compound, space group, case, method, remark, effective activation energy for Re vacancy-mediated diffusion along the a axis at 300 °C (formation + migration) [eV]
orthorhombic Al6Re, Cmcm, 0.2 at% Al above stoichiometry, r2SCAN + dilute-defect thermodynamics, this method missed its lab check on diffusion in compounds; a lower path may exist; may not be converged with the cell's size, 4.24